First-principles data

the Bethe-Salpeter equation (on r2SCAN's bands) predicts that Ag2HgGeF8 in No. 10 has a binding energy of the lowest singlet exciton by the Bethe-Salpeter equation of 1.047 eV, a height of the first bright exciton above the lowest singlet of 345 meV, a total oscillator strength of the first bright exciton of 0.12 per nm³, a best-polarised oscillator strength of the first bright exciton of 0.4 per nm³ and a height of the lowest singlet exciton above the lowest triplet of 134.4 meV.